Calculated properties

NbCoPt2 [Pmmn]; DFT (r2SCAN); modulus of rigidity (G): 102 GPa; Young's modulus E: 269 GPa; negative ratio of transverse to axial strain: 0.32; mass density: 15.3 g/cc; hydrostatic bulk modulus: 243 GPa; universal anisotropy: 0.34
SnCa2N2 [Cmce]; DFT (r2SCAN); average Ca Bader charge: 1.46 e; average Sn Bader charge: 0.63 e; average N Bader charge: -1.77 e
Ag2TeO4 [C2/m]; DFT (r2SCAN); electronic density of states at the Fermi level N(E_F): 0.053 per eV per atom
Tl2SbF5 [Cmcm]; r2SCAN+rVV10; average Bader volume of Tl: 26.8 Å³; average Bader volume of Sb: 18.5 Å³; average Bader volume of F: 14.2 Å³